First-principles data

According to HSE, a (100) surface slab of cobalt distannide (thickness ≈ 13 Å) has a workfunction of 4.35 eV.
At the WC level, the Rb2RuCl5Br(100) surface (I4mm, #107) (3.5 Å thick) shows a net magnetic moment μ of 0.22 μ_B/atom.
At the PBEsol+DMFT level, Ta2HfVC3 (P1, #1) shows a computed band-gap energy of 0.00 eV.
According to GGA-PBEsol, LaYTe2O2 (Aea2, #41) has a density of states N(E) averaged over approximately E_F ± 0.4 eV of 0.226 states/eV per atom and a ΔE_mix vs. Cmce LaTeO and Cmce YTeO of 10.77 meV per atom.
According to WC, GeSnO4 (I41md, #109) has a computed band-gap energy of 0.41 eV.
At the GGA-PBEsol level, substitutional Nb on the Zr site in a sheet of Hf2ZrS4Se2 (substituted fraction x = 1/4) (remark: doubtful) shows a net spin magnetisation per cell of 0.499 μB and a highest spin moment of any atom of 0.143 μB.
At the GGA-PBEsol level, the RbTl2F7(100) surface (Cmmm, #65) (3.4 Å thick) shows an ionization potential of 8.71 eV.
At the LDA level, Cs4SnPb3Br12 (I4/m, #87) shows a hole conductivity effective mass (directional harmonic mean) of 0.182 m₀.
According to r2SCAN+D3(BJ)+SOC, a neutral Nb monovacancy (site 3 of 3) in Hf3TaNb3C7 (Cm, #8) (42-atom simulation cell, with respect to the elemental phases) (remark: doubtful: it includes the strain energy of another functional's geometry) has an E_form of 7.55 eV.
According to PET-OMAD-S (machine-learned potential), Zr3Pt3Al2Ga (Amm2, #38) has a formation energy of -1.04 eV atom⁻¹.
At the r²SCAN level, CaPd2GeP (Fmm2) shows a density of states N(E) averaged over approximately E_F ± 0.4 eV of 0.435 states/eV per atom.
At the r²SCAN level, substitutional Co on the Ni site in Cu3Au-type MnNi3 (substituted fraction x = 1/24) shows a density of states N(E) averaged over approximately E_F ± 0.4 eV of 0.693 states/eV per atom, a spin polarization P close to the Fermi level of -19.58 %, a net spin magnetisation per cell of 44.02 μB and a highest spin moment of any atom of 3.559 μB.
According to PET-MAD-S 1.6 (machine-learned potential), substitutional Bi on the Ti site in B11 TiAu (P4/nmm, #129) (substituted fraction x = 1/16) has a substitution energy E_sub of 2.13 eV.
At the HSE level, scheelite erbium orthovanadate shows a computed band-gap energy of 4.26 eV.
At the HISS level, Sr4Zn4BiAs3F4 (I4mm, #107) (remark: doubtful: it includes the strain energy of another functional's geometry) shows a ΔE_mix vs. P4/nmm SrZnBiF and P4/nmm SrZnAsF of 13.50 meV per atom.
At the HSE level, substitutional Ir on the Ti site in ilmenite-type zinc metatitanate (R-3, #148) (12.5% Ir doping) shows a computed max. energy gap near E_F of 1.645 eV, a computed occupied-unoccupied gap of 1.608 eV, a net spin magnetisation per cell of 1 μB and a highest spin moment of any atom of 0.717 μB. In the lab, undoped ZnTiO3 (R-3) shows a band gap of 3.1 eV.